Calculated properties

- ScNiAl₂ [Cmcm]: phonons alone in r2SCAN, at 300 K electron MFP at 300 K from r²SCAN 10.1 nm
- CdZnSbAs [P2₁2₁2₁]: hybrid DFT (HSE06) computed electronic band gap 0.59 eV
- NaCoAs [P4/nmm]: DFT (r2SCAN) average volume per atom 17.4 Å^3/atom
- Sn₄Se₃S [Pm], temperature: 600, bands: hse06, carriers: holes, doping: 19: strained cells' levels (r2SCAN, without spin-orbit coupling) deformation potential constant for holes 3.9 eV